Ti5Co6Zn [Immm], (001) surface, 18.6 Å film; GGA-PBEsol; workfunction: 4.47 eV
SnZrO₃ [P4mm]; GGA-PBEsol; unit-cell parameter a: 4.066 Å; c-axis length: 4.309 Å; crystal density: 6.013 g/cm^3; average nearest-neighbor distance: 2.097 Å
Mg₂Nb₂O₇ [C2/m]; vdW-DF-C09; conduction-band effective mass: 1.92 m0
WRhPtNi [I-4m2], (100) surface, 9.5 Å film; MACE-MPA-0 (machine-learned potential); γ_surf: 2.57 J m-2
In₃Se₄ [R3̄m], atomically thin sheet, 1L; r²SCAN+D3(BJ); E_form: -0.63 eV atom⁻¹
Ba₂Sc₂Sb₂P [I4/mmm], (100) surface plane, 12.3 Å thick layer; r²SCAN; electronic DOS in a window of about ±0.2 eV centered on the Fermi energy: 0.594 states/eV per atom
V₂Cr₂GaSe₈ [Imm2], (110) surface plane, 10.1 Å thick layer; CHGNet 0.3.0 (machine-learned potential); γ_surf: 0.14 J m-2
Ti2VTa3Ge3 [Amm2]; GGA-PBEsol; E_form: -0.46 eV atom⁻¹
Ti3MoGa2 [P4/mmm]; r²SCAN+SOC; E_form: -0.44 eV atom⁻¹
Zr₄CoAg [P4/mcc], Hf substituting for Zr, on 1 of 16 sublattice sites; r²SCAN+SOC; substitutional energy: 0.00 eV
RaGaAs [P3m1], (112̄0) surface plane, 13.1 Å thick layer; HSE; average nearest-neighbor distance: 2.865 Å; slab thickness between the outermost nuclei: 11.27 Å; separation of the closest pair of atoms: 2.531 Å
Pd₂InGa [P6₃/mmc]; GGA-PBEsol; electronic DOS in a window of about ±0.2 eV centered on the Fermi energy: 0.280 states/eV per atom; Voigt–Reuss–Hill shear modulus: 46.78 GPa; E_Hill: 125.8 GPa; elastic tensor component C11: 205.2 GPa; elastic tensor component C12: 110.8 GPa; elastic tensor component C13: 112.2 GPa
TmIr₂ [Fd3̄m], Zr substituting for Tm, on 1 of 8 sublattice sites; MACE-MPA-0 (machine-learned potential); substitutional energy: 0.48 eV
Zr₄AsN₂S [P6̄m2]; HSE; calculated bandgap: 0.00 eV
RuCoNi [C2/m]; r²SCAN; unit-cell parameter a: 10.63 Å; length of lattice vector b: 2.616 Å; c-axis length: 5.257 Å; crystal density: 10.26 g/cm^3; average nearest-neighbor distance: 2.483 Å; conventional unit cell angle β: 104.2 deg
LiCaInF₆ [P3]; GGA-PBEsol; calculated bandgap: 4.55 eV
Cu₅Pd₃Sn₃ [Cm]; r²SCAN; electronic DOS in a window of about ±0.4 eV centered on the Fermi energy: 0.297 states/eV per atom
TiTaCu [P4/nmm]; EAM (force field); bulk modulus B: 106 GPa
BaSr₃Sb₂O [I4mm], Cl substituting for O, on 1 of 5 sublattice sites; r²SCAN; substitutional energy: 2.74 eV
MgLa₃Al [Cmcm], (001) surface plane, 5.4 Å thick layer; GGA-PBEsol; electronic DOS in a window of about ±0.2 eV centered on the Fermi energy: 1.148 states/eV per atom
Pb₅S₂Se₂Te [Cm], Sb substituting for Pb (next to 3 S and 3 Se), on 1 of 15 sublattice sites; GGA-PBEsol; substitutional energy: 1.21 eV
V₂FeGa [Ama2]; OFR2; electronic DOS in a window of about ±0.4 eV centered on the Fermi energy: 0.749 states/eV per atom
Co₈Au [I4/mmm]; r²SCAN; lowest optical-branch frequency at the BZ center (negative for an imaginary mode): 114.2 1/cm
B₆N₃P₂As [P3m1], neutral As-site vacancy, 48-atom simulation cell, with respect to the elemental phases; GGA-PBEsol; energy of formation: 1.59 eV